HSE06 run on Ir2PdSn4 (R-3m), Zn-on-Sn substitution (6-fold site), 1 out of 16 finished: substitution energy = 1.0 eV
HSE06 run on Zr6FeSi2 (P31m), Pb substituting for Si, 1 in 6 (remark: doubtful: the cells may differ in a second way, such as a distortion that only some of them made, so their differences needn't come from the stated change) finished: substitution energy = 0.8 eV
HSE06 run on C-type lutetium pyrosilicate, Ba-on-Lu substitution, 1 out of 6 (remark: doubtful: it includes the strain energy of another functional's geometry) finished: substitution energy = 5.5 eV
r2SCAN+rVV10 run on Pd6Sn2Te (P-62m), Fe-on-Pd substitution (13-fold site), 1 out of 18 (remark: doubtful: it includes the strain energy of another functional's geometry) finished: substitution energy = 1.5 eV
MACE-MPA-0 (machine-learned potential) run on Cd3HgS3Se (Cm), Ga-on-Hg substitution, 1 out of 4 finished: substitution energy = -0.8 eV
GGA-PBEsol run on CdZn3Se3Te (R3m), Ga-on-Cd substitution, 1 out of 4 finished: substitution energy = 0.9 eV
r2SCAN+rVV10 run on B20 nickel monosilicide, vanadium-on-Ni substitution, 1 out of 16 finished: substitution energy = -0.7 eV
PET-OMat-S (machine-learned potential) run on tetragonal platinum(II) sulfide, Sn-on-S substitution, 1 out of 16 finished: substitution energy = 2.3 eV
optPBE-vdW run on Na3CrH6 (R-3), Zn-on-Cr substitution, 1 out of 7 (remark: doubtful: it includes the strain energy of another functional's geometry) finished: substitution energy = 2.4 eV
LDA run on Li4SSe (P4/mmm), P substituting for S, 1 in 4 (remark: doubtful: it includes the strain energy of another functional's geometry) finished: substitution energy = 3.6 eV
GGA-PBEsol run on high-pressure clinoenstatite (magnesium metasilicate) (C2/c), In-on-Mg substitution (site 1 of 2), 1 out of 12 finished: substitution energy = 5.6 eV
GGA-PBEsol run on LaYIn6 (P4/mmm), Al-on-In substitution (next to 8 In, 2 La and 2 Y), 1 out of 24 finished: substitution energy = 0.3 eV
r2SCAN+rVV10 run on Ti2Pd9Al (P4/mmm), Pb-on-Al substitution, 1 out of 4 (remark: doubtful: it includes the strain energy of another functional's geometry) finished: substitution energy = 1.3 eV
rVV10 run on SbS (P-3m1), Te-on-Sb substitution (site 2 of 3), 1 out of 18 finished: substitution energy = 1.0 eV
r2SCAN+SOC run on Sc4P3Te (P63/mmc), Se-on-P substitution (site 1 of 2), 1 out of 18 (remark: doubtful: it includes the strain energy of another functional's geometry) finished: substitution energy = -0.6 eV
HSE06+D3(BJ) run on In3Te4 (R-3m), Au-on-In substitution (site 2 of 2), 1 out of 12 finished: substitution energy = 1.3 eV
r²SCAN run on chalcopyrite cadmium germanium arsenide, Bi-on-Cd substitution, 1 out of 8 (remark: doubtful) finished: substitution energy = 2.0 eV
PET-OMat-S (machine-learned potential) run on Ba2MgAl7 (P-4m2), Ag-on-Mg substitution, 1 out of 4 finished: substitution energy = -0.3 eV
revTPSS run on K2Pb2AsSb (P3m1), Bi-on-Sb substitution, 1 out of 4 (remark: doubtful: it includes the strain energy of another functional's geometry) finished: substitution energy = 0.2 eV
GGA-PBEsol run on Ti4O5 (I4/m), Sn substituting for Ti, 1 in 16 finished: substitution energy = 6.0 eV
OFR2 run on NbN (P-62m), Ta substituting for Nb (3-fold site), 1 in 18 (remark: doubtful: it includes the strain energy of another functional's geometry) finished: substitution energy = 0.0 eV
PET-OMat-S (machine-learned potential) run on SrNbIr (P4/nmm), W-on-Nb substitution, 1 out of 8 finished: substitution energy = 0.9 eV
r2SCAN+D3(BJ) run on SrZn3 (C2/m), Al-on-Zn substitution (site 3 of 3), 1 out of 27 finished: substitution energy = -0.2 eV
HSE06 run on Ca2Ni3AlSi4 (P-4m2), Sn-on-Al substitution, 1 out of 4 (remark: doubtful: it includes the strain energy of another functional's geometry) finished: substitution energy = 0.9 eV